Computed values

r2SCAN with HSE06 band edges run on zinc-blende GaP in F-43m, C on P's site (remark: this method missed its lab check) finished: upper limit of the stable charge-state range = 0.00 e, lowest stable charge state = -1 e
r2SCAN with HSE06 band edges run on cuprite Cu2O, La atom occupying a Cu lattice site (La(Cu)) (remark: a further charge may be stable) finished: upper limit of the stable charge-state range = 2 e, lowest stable charge state = 1 e
r2SCAN with HSE06 band edges run on zinc blende BP in F-43m, N interstitial (N(i)) (remark: a lower state may be missing) finished: upper limit of the stable charge-state range = 1 e, lowest stable charge state = -1 e
HSE06 run on ZnInGaO4 in R3m, Si on Zn's site (remark: a further charge may be stable) finished: upper limit of the stable charge-state range = 2 e, lowest stable charge state = 0.00 e
r2SCAN with HSE06 band edges run on AlAs (aluminum arsenide), Li interstitial (Li(i)) (remark: a lower state may be missing) finished: upper limit of the stable charge-state range = 1 e, lowest stable charge state = 0.00 e
DD-RSH-CAM run on FeSi-type RuSi in P213, Cl interstitial (Cl(i)) (remark: a lower state may be missing; this method missed its lab check) finished: upper limit of the stable charge-state range = 1 e, lowest stable charge state = 0.00 e
r2SCAN with HSE06 band edges run on rhombohedral YOF in R-3m, As interstitial (As(i)) (remark: a lower state may be missing; the guest may have taken a host atom's site; a further charge may be stable) finished: upper limit of the stable charge-state range = 5 e, lowest stable charge state = -3 e
DD-RSH-CAM run on tetragonal GeO2, Br atom occupying an O lattice site (Br(O)) (remark: a further charge may be stable; this method missed its lab check) finished: upper limit of the stable charge-state range = 1 e, lowest stable charge state = 0.00 e
HSE06 run on CaF2 (calcium fluoride) in Fm-3m, B atom occupying a Ca lattice site (B(Ca)) (remark: a further charge may be stable; this method missed its lab check) finished: upper limit of the stable charge-state range = 1 e
r2SCAN with HSE06 band edges run on Al7BN8 in Cm, Sn atom occupying an Al lattice site (Sn(Al)), ordered-alloy cell, site 4b, N coordination number 4, mean interatomic distance to these N atoms 1.90 Å (remark: this method missed its lab check) finished: upper limit of the stable charge-state range = 1 e, lowest stable charge state = -1 e
r2SCAN with HSE06 band edges run on zinc-blende CdS in F-43m, interstitial Cu (remark: a lower state may be missing) finished: upper limit of the stable charge-state range = 1 e, lowest stable charge state = 0.00 e
r2SCAN+rVV10 with HSE06 band edges run on 3R-MoS2 in R3m, W interstitial (W(i)) (remark: a lower state may be missing; a further charge may be stable) finished: upper limit of the stable charge-state range = 2 e, lowest stable charge state = 0.00 e